DFT (PBEsol) run on TiVC2 in P63/mmc finished: formation energy = -0.69 eV/atom